First-principles data

CoAg [Amm2] by PBEsol -> N(E) within ~0.4 eV of EF 1.161 states/eV per atom, spin polarization ratio near the Fermi energy -72.26 %, largest local spin magnetic moment μ_spin 1.796 Bohr magnetons
MgNi₂P [Pnma] by PBE -> N(E) within ~0.4 eV of EF 0.387 states/eV per atom
Co4N [Pm-3m], no spin by r²SCAN -> N(E) within ~0.4 eV of EF 2.119 states/eV per atom
PtCo₂NiSi₈ [C2/m] by LAK -> N(E) within ~0.4 eV of EF 0.180 states/eV per atom
TaMo₃S₄Se₄ [P3m1], +2% biaxial strain in the (0001) plane by rev-vdW-DF2 -> N(E) within ~0.4 eV of EF 0.216 states/eV per atom, E_strain 10.68 meV/atom, average in-plane stress (tensile positive) 4.428 GPa
Ti₄PtNi₃Si₄ [Pm] by r²SCAN (remark: doubtful: the average over energy may be far from the value at the Fermi level itself, and can even change the other way) -> N(E) within ~0.4 eV of EF 0.455 states/eV per atom
Ga₄Al₄N₇As [Pm], at 1.5 GPa by PBE+D3 -> N(E) within ~0.4 eV of EF 0.053 states/eV per atom
PdAs2 [Pa-3] by PBE -> N(E) within ~0.4 eV of EF 0.271 states/eV per atom, Voigt–Reuss–Hill shear modulus 50.91 GPa, Young's modulus (Voigt–Reuss–Hill average) 132.5 GPa, C11 217.8 GPa, C12 57.77 GPa, C44 37.31 GPa
ZrTa6C7 [R-3m], +2% uniaxial strain along [0001] by PBEsol -> N(E) within ~0.4 eV of EF 0.301 states/eV per atom, E_strain 6.493 meV/atom, longitudinal stress in uniaxial tension (+) or compression (−) 9.259 GPa
TaW₂Mo₃C₆ [P3m1] by PBE -> N(E) within ~0.4 eV of EF 0.289 states/eV per atom
ZrMoN₂ [P3̄m1], P-3m1 order with 25% unlike pairs by optB88-vdW -> N(E) within ~0.4 eV of EF 0.363 states/eV per atom
RuCo₃NiSi₁₀ [Cm], +1% uniaxial strain along [010] by PBEsol -> N(E) within ~0.4 eV of EF 0.356 states/eV per atom, E_strain 0.666 meV/atom, longitudinal stress in uniaxial tension (+) or compression (−) 1.630 GPa